Calculated properties

formula & space group & case & theory & remark & result \\
\hline
Y2I3 & C2/m & Zr substituting for Y (9-fold site), 1 in 12 & TASK & - & M$_{tot}$ per cell 1 μB; maximum atom-resolved spin moment 1.016 μB \\
MoWS$_{3}$Se & P$\bar{3}$m1, no. 164 & iodine-on-selenium substitution, 1/6 substitution & HSE06+D3(BJ) & doubtful & M$_{tot}$ per cell 0.500 μB; maximum atom-resolved spin moment 0.111 μB \\
V$_{2}$CaO$_{4}$ & I4$_{1}$/amd, no. 141 & cobalt-on-vanadium substitution, 1/8 substitution & r²SCAN+rVV10 & - & M$_{tot}$ per cell 2 μB; maximum atom-resolved spin moment 2.618 μB \\
Al$_{8}$PAs$_{5}$Sb$_{2}$ & Cm, no. 8 & neutral aluminum-site vacancy (site 5 of 8), simulation box of 32 atoms & PBEsol & doubtful & M$_{tot}$ per cell 0.355 μB; maximum atom-resolved spin moment 0.043 μB \\
Al$_{3}$In$_{3}$P$_{5}$As & P1, no. 1 & silicon-on-indium substitution (site 2 of 3), 1/6 substitution & SCAN & doubtful & M$_{tot}$ per cell 0.442 μB; maximum atom-resolved spin moment 0.065 μB \\
ZrTi3O8 & P-4m2 & neutral Ti vacancy (site 1 of 2), 48-atom cell & r²SCAN+D3(BJ)-ATM & doubtful: the cell isn't fully relaxed & M$_{tot}$ per cell 4 μB; maximum atom-resolved spin moment 0.814 μB \\
YbMnSb2 & P4/nmm & Mo substituting for Mn, 1 in 8 & HSE06 & doubtful: the pseudopotential, basis or grid may have caused an error; 4f moments left out & M$_{tot}$ per cell 4.75 μB; maximum atom-resolved spin moment 4.251 μB \\
MoWS$_{4}$ & Cm, no. 8 & niobium-on-molybdenum substitution (site 1 of 2), 1/6 substitution & r²SCAN+D3(BJ)-ATM & doubtful & M$_{tot}$ per cell 0.140 μB; maximum atom-resolved spin moment 0.029 μB \\
Al$_{2}$Ga$_{2}$P$_{3}$Sb & Amm2, no. 38 & tin-on-antimony substitution, 1/4 substitution & N12 & doubtful & M$_{tot}$ per cell 0.217 μB; maximum atom-resolved spin moment 0.032 μB \\
ZnRb$_{2}$Ge & Cmcm, no. 63 & neutral germanium-site vacancy, simulation box of 32 atoms & r2SCAN & doubtful: the moment doesn't fit the electron count, so bands are partly filled on this k-mesh & M$_{tot}$ per cell 1.25 μB; maximum atom-resolved spin moment 0.044 μB \\
YAP (yttrium monoaluminate) & - & cadmium-on-aluminum substitution, 1/8 substitution & TASK & - & M$_{tot}$ per cell 0.999 μB; maximum atom-resolved spin moment 0.179 μB \\
CrIn$_{2}$ScO$_{6}$ & R3, no. 146 & manganese-on-chromium substitution, 1/4 substitution & r²SCAN+rVV10 & - & M$_{tot}$ per cell 13 μB; maximum atom-resolved spin moment 3.470 μB \\
Zn$_{3}$CdCsAs$_{3}$ & Pmm2, no. 25 & neutral zinc interstitial, simulation box of 32 atoms & HSE06 & doubtful & M$_{tot}$ per cell 0.500 μB; maximum atom-resolved spin moment 0.141 μB \\
Pb3TiO5 & P21 & Ag substituting for Pb (site 2 of 3), 8.33% Ag & PBEsol & - & M$_{tot}$ per cell 1 μB; maximum atom-resolved spin moment 0.386 μB \\
PtKO$_{6}$I & P312, no. 149 & fluorine-on-oxygen substitution, 1/18 substitution & r²SCAN+D3(BJ)-ATM & - & M$_{tot}$ per cell 1 μB; maximum atom-resolved spin moment 0.215 μB \\
Ag$_{2}$B$_{2}$SSe$_{3}$ & C2, no. 5 & antimony-on-selenium substitution (site 1 of 2), 1/12 substitution & r2SCAN & - & M$_{tot}$ per cell 1 μB; maximum atom-resolved spin moment 0.271 μB \\
rock salt magnesium selenide & - & chromium-on-magnesium substitution, 1/16 substitution & HSE06 & - & M$_{tot}$ per cell 4 μB; maximum atom-resolved spin moment 3.753 μB \\
trirutile lithium hexafluorogermanate & - & platinum-on-lithium substitution, 1/8 substitution & r2SCAN & - & M$_{tot}$ per cell 1 μB; maximum atom-resolved spin moment 0.744 μB \\
V$_{2}$UO$_{6}$ & P$\bar{3}$1m, no. 162 & neutral interstitial krypton atom, simulation box of 27 atoms & rVV10+U & - & M$_{tot}$ per cell 10 μB; maximum atom-resolved spin moment 1.245 μB \\
CoFe$_{2}$ & I4/mmm, no. 139 & manganese-on-cobalt substitution, 1/9 substitution & PBEsol & doubtful & M$_{tot}$ per cell 60.89 μB \\
Ga5P3As2 & Imm2 & neutral Ga vacancy (next to 3 As and 1 P), 50-atom cell & PBEsol+D3 & doubtful: the moment doesn't fit the electron count, so bands are partly filled on this k-mesh & M$_{tot}$ per cell 0.645 μB; maximum atom-resolved spin moment 0.122 μB \\
karrooite (magnesium dititanate) & - & tantalum-on-magnesium substitution, 1/6 substitution & HSE06 & doubtful & M$_{tot}$ per cell 3 μB \\
monoclinic gallia & - & nickel-on-gallium substitution (6-fold site), Ni doping level: 12.5% & r2SCAN & - & M$_{tot}$ per cell 1 μB; maximum atom-resolved spin moment 0.886 μB \\
PtHf$_{2}$S$_{4}$Se$_{2}$ & P3m1, no. 156 & neutral sulfur-site vacancy (site 4 of 4), simulation box of 36 atoms & optB88-vdW & doubtful: the moment doesn't fit the electron count, so bands are partly filled on this k-mesh & M$_{tot}$ per cell 1.125 μB; maximum atom-resolved spin moment 0.140 μB \\
SrPS$_{3}$ & P2$_{1}$/c, no. 14 & antimony-on-sulfur substitution (site 1 of 3), 1/24 substitution & r2SCAN & - & M$_{tot}$ per cell 1 μB; maximum atom-resolved spin moment 0.282 μB \\
Ca6Sn2O & Fm-3m & Mn substituting for Sn, 1 in 8 & PBEsol & doubtful: the moment doesn't fit the electron count, so bands are partly filled on this k-mesh & M$_{tot}$ per cell 4.487 μB; maximum atom-resolved spin moment 4.382 μB \\
Ga4Al3N3P4 & Cm & C substituting for N (next to 4 Al), 1 in 9 & r2SCAN & doubtful & M$_{tot}$ per cell 0.240 μB; maximum atom-resolved spin moment 0.022 μB \\
Al$_{2}$In$_{4}$NP$_{5}$ & Pm, no. 6 & tin-on-phosphorus substitution (site 4 of 5), 1/10 substitution & vdW-DF-cx & doubtful: the moment doesn't fit the electron count, so bands are partly filled on this k-mesh & M$_{tot}$ per cell 0.556 μB; maximum atom-resolved spin moment 0.180 μB \\
Al$_{4}$In$_{2}$As$_{5}$Sb & P3m1, no. 156 & tin-on-aluminum substitution (site 2 of 4), 1/16 substitution & PBEsol & doubtful: the moment doesn't fit the electron count, so bands are partly filled on this k-mesh & M$_{tot}$ per cell 0.556 μB; maximum atom-resolved spin moment 0.080 μB \\
Y3GaS6 & Cmc21 & Sn substituting for Ga, 1 in 4 & r2SCAN & - & M$_{tot}$ per cell 1 μB; maximum atom-resolved spin moment 0.217 μB \\
Cu$_{2}$CaO$_{3}$ & Pmmn, no. 59 & chromium-on-calcium substitution, 1/8 substitution & PBEsol & doubtful & M$_{tot}$ per cell 2.785 μB \\
Al6PAs5 & P-4m2 & neutral As vacancy (site 1 of 3), 48-atom cell & revTPSS & doubtful & M$_{tot}$ per cell 1 μB \\